Calculations on orthorhombic calcium zirconate [Pnma] with r2SCAN yield a calculated density of 4.62 g/cm3, an E_hull (compound itself excluded from the hull) of -20 meV atom⁻¹ and a cohesive energy per atom of 6.85 eV atom⁻¹. As measured, it has a density of 4.621 g/cm³ (perovskite type, X-ray cell volume).

With r2SCAN, we obtain for CaAu₄Ge₂ [Cmmm] a calculated density of 11.70 g/cm3, an E_hull (compound itself excluded from the hull) of 41 meV atom⁻¹, a cohesive energy per atom of 3.70 eV atom⁻¹ and a density of states at the Fermi level of 0.35 per eV per atom.

With r²SCAN+rVV10, we obtain for magnesium metastannate [R3c] a calculated density of 5.75 g/cm3, an E_hull (compound itself excluded from the hull) of 0 meV atom⁻¹ and a cohesive energy per atom of 5.15 eV atom⁻¹.

Calculations on Ba₂ErV₃O₁₁ [P2₁/c] with r²SCAN+U yield a calculated density of 5.03 g/cm3 and an E_hull (compound itself excluded from the hull) of 11 meV atom⁻¹.

With r2SCAN, we obtain for Ti₂V₂O₇ [P1̄] a calculated density of 4.51 g/cm3, an E_hull (compound itself excluded from the hull) of 12 meV atom⁻¹ and a cohesive energy per atom of 6.52 eV atom⁻¹.

With r2SCAN, we obtain for Cs₃AuSn₄ [Pmmn] a calculated density of 5.07 g/cm3, an E_hull (compound itself excluded from the hull) of -44 meV atom⁻¹ and a cohesive energy per atom of 2.74 eV atom⁻¹.

With r2SCAN, we obtain for Na₃Cd₂Cl₇ [Cmc2₁] a calculated density of 3.13 g/cm3, an E_hull (compound itself excluded from the hull) of 21 meV atom⁻¹ and a cohesive energy per atom of 2.93 eV atom⁻¹.

With r2SCAN, we obtain for terbium(III) selenide [Pnma] a calculated density of 7.45 g/cm3 and an E_hull (compound itself excluded from the hull) of 13 meV atom⁻¹.

With r²SCAN+rVV10, we obtain for CaCdF₄ [I4₁/amd] a calculated density of 4.84 g/cm3, an E_hull (compound itself excluded from the hull) of 3 meV atom⁻¹ and a cohesive energy per atom of 4.59 eV atom⁻¹.

With r²SCAN+rVV10, we obtain for AgCdInSe₃ [I4̄2d] a calculated density of 5.69 g/cm3, an E_hull (compound itself excluded from the hull) of 3 meV atom⁻¹ and a cohesive energy per atom of 3.11 eV atom⁻¹.

Calculations on manganese gallate [Fd3̄m] with r2SCAN yield a calculated density of 5.71 g/cm3, an E_hull (compound itself excluded from the hull) of -36 meV atom⁻¹ and a cohesive energy per atom of 4.97 eV atom⁻¹.

Calculations on AlSb2Te [P4/mmm] with r²SCAN+rVV10 yield a calculated density of 6.09 g/cm3, an E_hull (compound itself excluded from the hull) of 223 meV atom⁻¹, a cohesive energy per atom of 3.00 eV atom⁻¹ and a density of states at the Fermi level of 0.44 per eV per atom.

With r²SCAN+rVV10, we obtain for HfGe [Pnma] a calculated density of 11.60 g/cm3, an E_hull (compound itself excluded from the hull) of 0 meV atom⁻¹, a cohesive energy per atom of 6.10 eV atom⁻¹ and a density of states at the Fermi level of 0.16 per eV per atom.

With r2SCAN, we obtain for NaCl-type rubidium bromide a calculated density of 3.31 g/cm3, an E_hull (compound itself excluded from the hull) of -310 meV atom⁻¹ and a cohesive energy per atom of 3.03 eV atom⁻¹. As measured, RbBr (Fm-3m) has a density of 3.35 g/cm³ (face-centred cubic) and a cohesive energy of 3.05 eV per atom.

With r2SCAN, we obtain for Ca₃IrO₆ [P2₁/c] a calculated density of 5.31 g/cm3, an E_hull (compound itself excluded from the hull) of -46 meV atom⁻¹ and a cohesive energy per atom of 5.40 eV atom⁻¹.

Calculations on ThNbC2 [R-3m] with r²SCAN+rVV10 yield a calculated density of 10.00 g/cm3, an E_hull (compound itself excluded from the hull) of 120 meV atom⁻¹, a cohesive energy per atom of 7.55 eV atom⁻¹ and a density of states at the Fermi level of 0.36 per eV per atom.